Simulation summary

Crystal	Space group	Case	Method	Result
Hf3Se4Te2	P3m1	-	r²SCAN+rVV10	N(E) within ~0.2 eV of EF 0.128 states/eV per atom
Hf3TiC2N2	P4mm	-	DFT-r2SCAN	N(E) within ~0.2 eV of EF 0.234 states/eV per atom
TaNbPd₂	P4mm	-	DFT-r2SCAN	N(E) within ~0.2 eV of EF 0.644 states/eV per atom; mean Fermi speed 4.128 10⁵ m/s
VWS4	Amm2	on the lattice of NbWS4	DFT (LDA)	N(E) within ~0.2 eV of EF 0.425 states/eV per atom; spin polarisation of the electronic states near the Fermi level -33.57 %; max. atomic spin moment ms 0.519 μ_B
RhNiCuSn	F-43m	-	vdW-DF3-opt2	N(E) within ~0.2 eV of EF 0.617 states/eV per atom; mean Fermi speed 4.505 10⁵ m/s
Co₂CuAl	Fm-3m	fixed Rh₂CuAl cell	DFT-r2SCAN	N(E) within ~0.2 eV of EF 1.095 states/eV per atom; mean Fermi speed 2.689 10⁵ m/s; spin polarisation of the electronic states near the Fermi level -66.50 %; max. atomic spin moment ms 1.449 μ_B
SrInGe	C2/m	-	DFT-HSE06	N(E) within ~0.2 eV of EF 0.171 states/eV per atom
lutetium monosilicide	Cmcm	-	HSE12s+SOC	N(E) within ~0.2 eV of EF 0.384 states/eV per atom; mean Fermi speed 5.917 10⁵ m/s
CaLa₂SnN	P4/mmm	-	TM	N(E) within ~0.2 eV of EF 0.452 states/eV per atom
IrRhZnAl	F-43m	(110)-plane biaxial strain: -2.4%	optB88-vdW	N(E) within ~0.2 eV of EF 0.254 states/eV per atom; mean Fermi speed 8.971 10⁵ m/s; strain energy 20.46 meV/atom; average in-plane stress (tensile positive) -10.46 GPa
IrCuMg₄	P4/mmm	-	DFT-PBEsol	N(E) within ~0.2 eV of EF 0.341 states/eV per atom; Drude plasma energy ħω_p averaged over directions 5.528 eV; Drude ħω_p (ab-plane component) 5.546 eV; Drude ħω_p (c-axis component) 5.492 eV; bulk resistivity × MFP, directional mean 13.66 10⁻¹⁶ Ω m²; (ρλ)_ab 13.64 10⁻¹⁶ Ω m²
SrCa₂Cu	P4mm	-	TM	N(E) within ~0.2 eV of EF 0.989 states/eV per atom; mean Fermi speed 3.310 10⁵ m/s
C54 TiSi2	Fddd	-3.6% biaxial strain in the (001) plane, other dimensions held	AM05	N(E) within ~0.2 eV of EF 0.355 states/eV per atom; strain energy 48.10 meV/atom; average in-plane stress (tensile positive) -17.18 GPa
TiZnAl	P-6m2	on the lattice of TiZnGa	LDA (VWN)	N(E) within ~0.2 eV of EF 0.465 states/eV per atom; mean Fermi speed 3.484 10⁵ m/s
Y₃N₂	P-3m1	-	optB88-vdW	N(E) within ~0.2 eV of EF 0.311 states/eV per atom
CaRhAl₄Si₂	P4/mmm	-	DFT-PBEsol	N(E) within ~0.2 eV of EF 0.198 states/eV per atom; shear modulus (VRH average) 55.89 GPa; Hill-averaged Young's modulus 140.5 GPa; elastic stiffness coefficient c11 162.9 GPa; elastic stiffness coefficient c12 56.67 GPa; elastic stiffness coefficient c13 63.96 GPa